Simulation summary

When intermetallic MnCr (space group #129) is calculated with GGA-PBEsol, the DOS within ~0.2 eV of E_F is 1.285 states/eV per atom and the avg. Fermi velocity v_F is 2.469 10⁵ m/s. When the hafnium tungsten titanium silicide HfWTi2Si4 (space group #25) (at a pressure of 6 GPa) is calculated with HSE, the DOS within ~0.2 eV of E_F is 0.340 states/eV per atom. When Mn2CoGe (space group P4/mmm) is calculated with HSE12 (remark: doubtful: it relaxed to a cell whose proportions differ from the given one's by over 8%), the DOS within ~0.2 eV of E_F is 0.202 states/eV per atom, the electron spin polarization in an energy window around E_F is 14.31 % and the largest atomic spin magnetic moment is 4.333 μ_B. We ran r²SCAN on TiNbMo5 (space group Fmm2) (+0.5% uniaxial strain along [010]) and found that its DOS within ~0.2 eV of E_F is 0.794 states/eV per atom, its strain energy is 0.253 meV atom⁻¹ and its uniaxial stress (tension positive) is 1.171 GPa. We ran DFT-LDA on the rubidium nickel hydride Rb3NiH6 (space group #225) and found that its DOS within ~0.2 eV of E_F is 0.302 states/eV per atom, its G_H is 13.63 GPa, its aggregate Young's modulus Y (VRH) is 34.55 GPa, its elastic stiffness constant C11 is 42.99 GPa, its elastic stiffness constant C12 is 15.64 GPa and its elastic stiffness constant C44 is 13.60 GPa. We ran GGA-PBEsol on the neptunium iridium silicide NpIr2Si2 (space group #129) (under uniaxial strain of +2.25% in the [001] direction, other dimensions fixed) (remark: not the ground state) and found that its DOS within ~0.2 eV of E_F is 1.893 states/eV per atom, its electron spin polarization in an energy window around E_F is 74.52 %, its largest atomic spin magnetic moment is 3.347 μ_B, its strain energy is 7.872 meV atom⁻¹ and its uniaxial stress (tension positive) is 6.527 GPa. We ran rev-vdW-DF2 on Ti3STe5 (space group #156) (ε_biax = +1% in the (0001) plane) and found that its DOS within ~0.2 eV of E_F is 0.521 states/eV per atom, its strain energy is 1.344 meV atom⁻¹ and its ⟨σ_∥⟩ (tension positive) is 0.925 GPa. We ran HSEsol on Pt7Pd (space group Fm-3m) and found that its DOS within ~0.2 eV of E_F is 1.023 states/eV per atom. We ran DFT-LDA on ordered PdGe0.5Si0.5 (space group #4) (in the unit cell of Ni2GeSi) and found that its DOS within ~0.2 eV of E_F is 0.265 states/eV per atom. We ran OFR2 on In4NAsSb2 (space group #156) and found that its DOS within ~0.2 eV of E_F is 0.205 states/eV per atom. We ran DFT-LDA on intermetallic TaPd7 (space group #139) and found that its DOS within ~0.2 eV of E_F is 0.452 states/eV per atom. We ran r²SCAN on AlB2-type titanium diboride (space group #191) (under +2.25% shear between [1-100] and [11-20]) and found that its DOS within ~0.2 eV of E_F is 0.129 states/eV per atom, its strain energy is 4.125 meV atom⁻¹ and its shear stress σ_s is 6.897 GPa. We ran r²SCAN on PtS (platinum(II) sulfide) (space group #216) and found that its DOS within ~0.2 eV of E_F is 0.862 states/eV per atom, its avg. Fermi velocity v_F is 6.255 10⁵ m/s and its relative energy vs. the P42/mmc polymorph is 519.0 meV atom⁻¹. When intermetallic RhPt2Cu4Ni (space group #139) (ε_biax = -1.5% in the (001) plane) is calculated with MN15-L, the DOS within ~0.2 eV of E_F is 1.129 states/eV per atom. When intermetallic MgAu2Ga (space group #225) ((001) biaxial strain, ε_∥ = +2.4%, ε_⊥ = 0) is calculated with r2SCAN+D4, the DOS within ~0.2 eV of E_F is 0.284 states/eV per atom and the avg. Fermi velocity v_F is 11.20 10⁵ m/s. We ran r2SCAN+rVV10 on the manganese cadmium oxide Mn3CdO4 (space group #47) (remark: not the ground state) and found that its DOS within ~0.2 eV of E_F is 0.139 states/eV per atom, its electron spin polarization in an energy window around E_F is 99.98 % and its largest atomic spin magnetic moment is 4.558 μ_B.